Task: estimate the r²SCAN result for Pt3Al (space group Cmmm).
Answer: D(E) averaged from about 0.2 eV below to about 0.2 eV above E_F 0.417 states/eV per atom and average band velocity magnitude at E_F 5.235 10⁵ m/s

Q: What does SCAN give for BePbPSb (space group Cc)?
A: The D(E) averaged from about 0.2 eV below to about 0.2 eV above E_F is 0.089 states/eV per atom.

Q: What does LDA give for Au₄In (space group Imma)?
A: The D(E) averaged from about 0.2 eV below to about 0.2 eV above E_F is 0.312 states/eV per atom.

Task: estimate the PBEsol result for LaAu₂GeSb (space group P4/nmm).
Answer: D(E) averaged from about 0.2 eV below to about 0.2 eV above E_F 0.329 states/eV per atom

Task: estimate the BEEF-vdW result for NbAlN (space group P4/nmm).
Answer: D(E) averaged from about 0.2 eV below to about 0.2 eV above E_F 0.395 states/eV per atom

Task: estimate the LDA result for Li3SbS4 (space group I4/mmm) (at 1.5 GPa) (remark: doubtful: the average over energy may be far from the value at the Fermi level itself, and can even change the other way).
Answer: D(E) averaged from about 0.2 eV below to about 0.2 eV above E_F 0.545 states/eV per atom

Task: estimate the HSEsol result for AuCuZn₂ (space group Pmmn) (-1.6% (001) biaxial strain).
Answer: D(E) averaged from about 0.2 eV below to about 0.2 eV above E_F 0.207 states/eV per atom

Task: estimate the MS1 result for Co₂AgNi₂Al₅ (space group Amm2).
Answer: D(E) averaged from about 0.2 eV below to about 0.2 eV above E_F 0.357 states/eV per atom, spin polarization around the Fermi energy -5.07 % and maximum local spin moment 0.980 Bohr magnetons